Ge$_5$SSe$_2$Te$_2$ (R3m, No. 160) by r²SCAN (remark: doubtful: it relaxed to a cell whose proportions differ from the given one's by over 8%) -> bulk modulus B 32 GPa